Computed values

[ωB97M-V//r2SCAN+rVV10] CaF₂ in its bulk form (Fm-3m), etch reaction CaF2(s) + 2 H2(g) → CaH2(g) + 2 HF(g) (remark: only r2SCAN+rVV10 has a lab check's verdict): ΔE_rxn per atom removed (overall reaction) = 8.93 eV
[rev-vdW-DF2//r2SCAN+rVV10] sixfold-coordinated site on the α-AlF₃ (011̄2) surface, reaction Al* + 3 F* + SiH4(g) → Al vacancy + AlHF2(g) + SiH3F(g) at a top Al atom (originally bonded to 6 F), cell area 1.92 nm² (remark: r2SCAN+rVV10 missed its lab check on which materials etch): ΔE_rxn per atom removed (overall reaction) = 5.23 eV
[HSE06-D3(BJ)//r2SCAN+rVV10] β-ZrF₄(100) plus one ZrF₄ formula unit, reaction Zr* + 4 F* + CH3COOH(g) → ZrF3(CH3COO)(g) + HF(g) at the added Zr atom (originally bonded to 6 F), cell area 1.54 nm² (remark: r2SCAN+rVV10 missed its lab check on which materials etch): ΔE_rxn per atom removed (overall reaction) = 1.75 eV
[RPBE//r2SCAN+rVV10] sixfold-coordinated site on GaF₃(011̄2), reaction Ga* + 3 F* + HNMe2(g) → Ga vacancy + GaF2(NMe2)(g) + HF(g) at a top Ga atom (originally bonded to 6 F), cell area 2.01 nm² (remark: r2SCAN+rVV10 missed its lab check on which materials etch): ΔE_rxn per atom removed (overall reaction) = 2.38 eV
[HSE06-D3(BJ)//r2SCAN+rVV10] (101̄4) NiCl₂ with one additional NiCl₂ unit, reaction Ni* + 2 Cl* + 2 HBr(g) → NiBr2(g) + 2 HCl(g) at the added Ni atom (originally bonded to 4 Cl), cell area 1.44 nm² (remark: r2SCAN+rVV10 missed its lab check on which materials etch): ΔE_rxn per atom removed (overall reaction) = 1.16 eV
[ωB97M-V//r2SCAN+rVV10] fluorinated monoclinic ZrO2(-111), with 18.0 F per nm², reaction Zr* + 4 F* + C2H6(g) → Zr vacancy + ZrF3(C2H5)(g) + HF(g) at a top Zr atom (originally bonded to 6 F; already out on the surface, 6.4 Å from its lattice site), in a rebuilt form of the surface, 1.33 nm² cell (remark: r2SCAN+rVV10 missed its lab check on which materials etch; the surface has many rebuilt forms, and lower ones may exist; the surface is metastable, as it has a lower form): ΔE_rxn per atom removed (overall reaction) = 4.95 eV
[ωB97M-V//r2SCAN+rVV10] YF₃ in its bulk form (Pnma), etch reaction YF3(s) + 3 HI(g) → YI3(g) + 3 HF(g) (remark: only r2SCAN+rVV10 has a lab check's verdict): ΔE_rxn per atom removed (overall reaction) = 5.12 eV
[HSE06-D3(BJ)//r2SCAN+rVV10] NiF₂ in its bulk form (P42/mnm), etch reaction NiF2(s) + PMe3(g) → NiF2(PMe3)(g) (remark: only r2SCAN+rVV10 has a lab check's verdict; a structure isn't fully relaxed; another spin state is close in energy): ΔE_rxn per atom removed (overall reaction) = 1.98 eV
[HSE06-D3(BJ)//r2SCAN+rVV10] HfF₄(1̄11) slab, reaction Hf* + 4 F* + 3 Hacac(g) → Hf vacancy + HfF(acac)3(g) + 3 HF(g) at a top Hf atom (originally bonded to 6 F), cell area 1.78 nm² (remark: r2SCAN+rVV10 missed its lab check on which materials etch): ΔE_rxn per atom removed (overall reaction) = 2.55 eV
[r2SCAN+rVV10] CdF₂ in its bulk form (Fm-3m), etch reaction CdF2(s) + pyridine(g) → CdF2(py)(g) (py = pyridine): ΔE_rxn per atom removed (overall reaction) = 2.30 eV
[ωB97M-V//r2SCAN+rVV10] HfOF₂ (amorphous), reaction Hf* + 4 F* + H2(g) → Hf vacancy + HfHF3(g) + HF(g) at a top Hf atom (originally bonded to 6 F), cell area 1.39 nm² (remark: r2SCAN+rVV10 missed its lab check on which materials etch; one site of one small amorphous model): ΔE_rxn per atom removed (overall reaction) = 5.06 eV
[rev-vdW-DF2//r2SCAN+rVV10] SnF₄(001) slab, reaction Sn* + 4 F* + H2O(g) → Sn vacancy + SnF3(OH)(g) + HF(g) at a top Sn atom (originally bonded to 6 F), cell area 1.65 nm² (remark: r2SCAN+rVV10 missed its lab check on which materials etch): ΔE_rxn per atom removed (overall reaction) = 3.47 eV
[r2SCAN+rVV10] fluorinated anatase TiO₂(101) at 10.3 F/nm², reaction Ti* + 4 F* + HNMe2(g) → Ti vacancy + TiF3(NMe2)(g) + HF(g) at a top Ti atom (originally bonded to 4 O and 2 F), cell area 1.16 nm² (remark: this method missed its lab check on which materials etch): ΔE_rxn per atom removed (overall reaction) = 4.41 eV
[ωB97M-V//r2SCAN+rVV10] SrF₂(111) slab, reaction Sr* + 2 F* + 2 Zn(C2H5)2(g) → Sr vacancy + Sr(C2H5)2(g) + 2 ZnF(C2H5)(g) at a top Sr atom (originally bonded to 7 F), cell area 1.29 nm² (remark: r2SCAN+rVV10 missed its lab check on which materials etch): ΔE_rxn per atom removed (overall reaction) = 10.11 eV
[rev-vdW-DF2//r2SCAN+rVV10] fluorinated (111) surface of cubic bixbyite In₂O₃, 3.4 F atoms/nm², reaction In* + 3 F* + THF(g) → In vacancy + InF3(THF)(g) at a top In atom (originally bonded to 3 O and 3 F), cell area 1.78 nm² (remark: not checked against measurements): ΔE_rxn per atom removed (overall reaction) = 4.33 eV
[rev-vdW-DF2//r2SCAN+rVV10] MnCl₂(101̄4) slab, reaction Mn* + 2 Cl* + THF(g) → Mn vacancy + MnCl2(THF)(g) at a top Mn atom (originally bonded to 5 Cl), cell area 1.58 nm² (remark: not checked against measurements): ΔE_rxn per atom removed (overall reaction) = 1.39 eV
[ωB97M-V//r2SCAN+rVV10] fluorinated (110) surface of rutile SnO₂ bearing 9.3 F atoms per nm², reaction Sn* + 4 F* + 4 NH3(g) → Sn vacancy + Sn(NH2)4(g) + 4 HF(g) at a top Sn atom (originally bonded to 5 O and 1 F), cell area 1.29 nm² (remark: r2SCAN+rVV10 missed its lab check on which materials etch; sensitive to the slab's thickness): ΔE_rxn per atom removed (overall reaction) = 8.02 eV
[r2SCAN+rVV10] LaCl₃(101̄0) slab, reaction La* + 3 Cl* + 2 Hdmae(g) → La vacancy + LaCl(dmae)2(g) + 2 HCl(g) (dmae = 2-dimethylaminoethoxide) at a top La atom (originally bonded to 8 Cl), cell area 1.96 nm² (remark: this method missed its lab check on which materials etch): ΔE_rxn per atom removed (overall reaction) = 4.81 eV
[ωB97M-V//r2SCAN+rVV10] bulk MgCl2 (R-3m), etch reaction MgCl2(s) + CH3COOH(g) → MgCl(CH3COO)(g) + HCl(g) (remark: only r2SCAN+rVV10 has a lab check's verdict): ΔE_rxn per atom removed (overall reaction) = 2.45 eV
[rev-vdW-DF2//r2SCAN+rVV10] fluorinated (111) surface of cubic bixbyite Y₂O₃, 3.1 F atoms/nm², reaction Y* + 3 F* + 3 Si(CH3)3(OCH3)(g) → Y vacancy + Y(OCH3)3(g) + 3 SiF(CH3)3(g) at a top Y atom (originally bonded to 3 O and 3 F), cell area 1.94 nm² (remark: r2SCAN+rVV10 missed its lab check on which materials etch): ΔE_rxn per atom removed (overall reaction) = 8.05 eV
[rev-vdW-DF2//r2SCAN+rVV10] 5-fold site on the ScF₃(100) surface, reaction Sc* + 3 F* + 3 CH3COOH(g) → Sc vacancy + Sc(CH3COO)3(g) + 3 HF(g) at a top Sc atom (originally bonded to 5 F), cell area 1.62 nm² (remark: r2SCAN+rVV10 missed its lab check on which materials etch; includes a rearrangement of the surface; the vacancy's form may be peculiar to r2SCAN+rVV10): ΔE_rxn per atom removed (overall reaction) = 4.68 eV
[RPBE//r2SCAN+rVV10] CrF₃ in its bulk form (R-3c), etch reaction CrF3(s) + 3 Hacac(g) → Cr(acac)3(g) + 3 HF(g) (remark: only r2SCAN+rVV10 has a lab check's verdict): ΔE_rxn per atom removed (overall reaction) = 0.50 eV
[r2SCAN+rVV10] fluorinated α-Al₂O₃ (0001) surface with an F coverage of 15.3 nm⁻², reaction Al* + 3 F* + N2H4(g) → Al vacancy + AlF3(N2H4)(g) at a top Al atom (originally bonded to 3 O and 3 F), cell area 1.37 nm² (remark: not checked against measurements): ΔE_rxn per atom removed (overall reaction) = 2.93 eV
[HSE06-D3(BJ)//r2SCAN+rVV10] CuCl(110) slab, reaction Cu* + Cl* + 2 SMe2(g) → Cu vacancy + CuCl(SMe2)2(g) at a top Cu atom (originally bonded to 3 Cl), cell area 1.60 nm² (remark: not checked against measurements; the whole slab distorted, so it may not be the real surface): ΔE_rxn per atom removed (overall reaction) = 0.56 eV